Computed values

YbMn$_{4}$Cm$_{3}$O$_{12}$ in Pm, no. 6; r2SCAN+U; electrons per atom (filled shells, Cm 6d): 1.2; band centre from the Fermi level (filled shells, Cm 6d): -4.33 eV; electrons per atom (filled shells, Cm 5f): 7.1; band centre from the Fermi level (filled shells, Cm 5f): -1.70 eV; electrons per atom (filled shells, O 2p): 5.0; band centre from the Fermi level (filled shells, O 2p): -3.81 eV
scandium chromium iron carbide (Sc$_{2}$Cr$_{4}$Fe$_{3}$C$_{3}$) in C2/c, no. 15; DFT (r2SCAN); electrons per atom (filled shells, C 2p): 3.2; band centre from the Fermi level (filled shells, C 2p): -4.42 eV
Sc6AsSe3S2 in C2/m; DFT (r2SCAN); electrons per atom (filled shells, Se 4p): 4.8; band centre from the Fermi level (filled shells, Se 4p): -4.83 eV; electrons per atom (filled shells, S 3p): 4.7; band centre from the Fermi level (filled shells, S 3p): -5.79 eV
Ru(NH3)2(NO)Cl3 in P21/c; r2SCAN+rVV10; electrons per atom (filled shells, H 1s): 0.4; band centre from the valence band top (filled shells, H 1s): -7.18 eV; electrons per atom (filled shells, Cl 3p): 5.5; band centre from the valence band top (filled shells, Cl 3p): -2.04 eV
La$_{8}$As$_{3}$SeS$_{4}$ in R$\bar{3}$m, no. 166; r2SCAN+rVV10; electrons per atom (filled shells, La 5d): 2.0; electrons per atom (filled shells, La 4f): 0.2; band centre from the Fermi level (filled shells, La 4f): -2.39 eV; electrons per atom (filled shells, As 4s): 1.4; band centre from the Fermi level (filled shells, As 4s): -10.55 eV; electrons per atom (filled shells, As 4p): 3.7
CuMn$_{2}$Se$_{2}$S$_{2}$ in F$\bar{4}$3m, no. 216; DFT (r2SCAN); electrons per atom (filled shells, Cu 3d): 9.6; band centre from the Fermi level (filled shells, Cu 3d): -2.52 eV; electrons per atom (filled shells, Mn 3d): 5.3; band centre from the Fermi level (filled shells, Mn 3d): -3.65 eV; electrons per atom (filled shells, Se 4p): 4.7; band centre from the Fermi level (filled shells, Se 4p): -3.53 eV
barium aluminum plutonium oxide (Ba$_{3}$Al$_{2}$PuO$_{8}$) in P$\bar{3}$m1, no. 164; r2SCAN+U; electrons per atom (filled shells, Pu 5f): 4.8; band centre from the valence band top (filled shells, Pu 5f): -1.35 eV; electrons per atom (filled shells, O 2p): 5.1; band centre from the valence band top (filled shells, O 2p): -2.29 eV
CeCr2IO8 in Cmmm; DFT (r2SCAN); electrons per atom (filled shells, I 5p): 1.8; band centre from the Fermi level (filled shells, I 5p): -7.82 eV; electrons per atom (filled shells, O 2p): 4.8; band centre from the Fermi level (filled shells, O 2p): -3.81 eV
intermetallic YCuAl$_{11}$ in C2/m, no. 12; DFT (r2SCAN); electrons per atom (filled shells, Y 4d): 2.2; band centre from the Fermi level (filled shells, Y 4d): -2.58 eV; electrons per atom (filled shells, Cu 3d): 9.7; band centre from the Fermi level (filled shells, Cu 3d): -4.18 eV; electrons per atom (filled shells, Al 3p): 2.1; band centre from the Fermi level (filled shells, Al 3p): -4.36 eV
barium palladium arsenide (BaPd$_{2}$As) in I4$_{1}$/amd, no. 141; r2SCAN+rVV10; electrons per atom (filled shells, As 4p): 4.1; band centre from the Fermi level (filled shells, As 4p): -2.74 eV
intermetallic PtZnAl$_{2}$ in Cmcm, no. 63; DFT (r2SCAN); electrons per atom (filled shells, Pt 5d): 9.1; band centre from the Fermi level (filled shells, Pt 5d): -4.47 eV; electrons per atom (filled shells, Zn 3d): 10; band centre from the Fermi level (filled shells, Zn 3d): -7.70 eV; electrons per atom (filled shells, Al 3p): 2.4; band centre from the Fermi level (filled shells, Al 3p): -4.17 eV
niobium nickel germanide (NbNiGe) in I4/mmm, no. 139; DFT (r2SCAN); electrons per atom (filled shells, Nb 4d): 4.4; band centre from the Fermi level (filled shells, Nb 4d): -2.60 eV; electrons per atom (filled shells, Ni 3d): 8.8; band centre from the Fermi level (filled shells, Ni 3d): -2.37 eV; electrons per atom (filled shells, Ge 4s): 1.3; band centre from the Fermi level (filled shells, Ge 4s): -9.90 eV